| compound | symmetry | theory | volume [Å³ per atom] |
|---|---|---|---|
| HgKS₂Tl | No. 13 | r2SCAN+rVV10 | 30 |